Computed values

A (010) slab of PdAg2O2 (space group Immm, no. 71) (9.1 Å film) was studied in DFT (r2SCAN), where its mean distance to the nearest neighbour equals 2.143 Å, its distance between the film's outermost nuclei equals 6.891 Å and its shortest distance between two atoms equals 2.038 Å. Within hybrid DFT (HSE06), thortveitite-type Sc2Si2O7 is found to have a calculated band gap of 6.46 eV. Rb3NaF4 (space group Pm-3m) was studied in AM05, where its bulk modulus equals 28 GPa. Within DFT (LDA), a (110) slab of half-Heusler NiScSb (19.2 Å film) is found to have an ionization potential of 3.86 eV.